First-principles data

gaseous AlFCl2⁻, doublet, anion of: dichlorofluoroaluminium
functional: ωB97X-D3(BJ)
Hirshfeld charge q(Al): 0.13 e
Hirshfeld charge q(F): -0.38 e
Hirshfeld charge on each Cl atom: -0.38 e
Hirshfeld spin population on the Al atom: 0.79
Hirshfeld spin population on the F atom: 0.05
Hirshfeld ρ_s per Cl atom: 0.08

gaseous AlH3(OMe2)⁻, doublet, in loosely held pieces, anion of: (dimethyl ether)trihydridoaluminium
functional: ωB97X-D3(BJ)
remark: the ion is at best metastable
Hirshfeld charge q(Al): -0.20 e
Hirshfeld spin population on the Al atom: 0.84

gaseous AlH3(SMe2)⁺, doublet, cation of: (dimethyl sulfide)trihydridoaluminium
functional: ωB97X-D3(BJ)
Hirshfeld charge q(Al): 0.53 e
Hirshfeld charge of the least positive terminal H on the central Al: -0.10 e
max q_Hirshfeld(terminal H on central Al): 0.01 e
Hirshfeld charge on the dimethyl sulfide ligand: 0.57 e
Hirshfeld spin population on the Al atom: 0.33
min ρ_spin(terminal H on central Al, Hirshfeld): 0.00

gaseous AlMe2I, name: iododimethylaluminium
functional: ωB97X-D3(BJ)
Hirshfeld charge q(Al): 0.53 e
Hirshfeld charge on each CH3 ligand: -0.17 e
Hirshfeld charge q(I): -0.19 e

gaseous Al(OAc)3⁻, doublet, rearranged, anion of: tris(acetato)aluminium
functional: ωB97X-D3(BJ)
remark: the ion is at best metastable
Hirshfeld charge q(Al): 0.63 e
Hirshfeld spin population on the Al atom: 0.04

gaseous AlMe2(hfac)⁺, doublet, cation of: (hexafluoroacetylacetonato)dimethylaluminium
functional: ωB97X-D3(BJ)
Hirshfeld charge q(Al): 0.64 e
lowest Hirshfeld charge on a single methyl ligand: -0.01 e
most positive sum of stockholder (Hirshfeld) atomic charges over one methyl ligand: 0.27 e
Hirshfeld charge on the hexafluoroacetylacetonato ligand: 0.10 e
Hirshfeld spin population on the Al atom: 0.12
min. Hirshfeld spin pop., single CH3 ligand: 0.14

gaseous AlMe3(OH2), name: aquatrimethylaluminium
functional: ωB97X-D3(BJ)
Hirshfeld charge q(Al): 0.45 e
lowest Hirshfeld charge on a single methyl ligand: -0.25 e
most positive sum of stockholder (Hirshfeld) atomic charges over one methyl ligand: -0.23 e
Hirshfeld charge on the aqua ligand: 0.27 e

gaseous AlH(OEt)⁺, singlet, cation of: ethoxohydridoaluminium
functional: ωB97X-D3(BJ)
Hirshfeld charge q(Al): 1.06 e
Hirshfeld charge of the lone H atom attached to the central Al atom: -0.02 e
Hirshfeld partial charge of the ethoxo group: -0.04 e